Calculations on B1 MgO with 2 substitutional Be on the Mg sublattice per 16-formula-unit supercell ((001)-oriented film, -1% biaxial epitaxial strain, one SQS supercell, P1 symmetry, a_pc ≤ b_pc) with LDA (remark: the same calculation in r2SCAN+rVV10 missed its lab check; r2SCAN+rVV10 missed a lab check of how strain shifts anatase's soft mode) yield a frequency of the soft mode polarized along c of 360 cm⁻¹.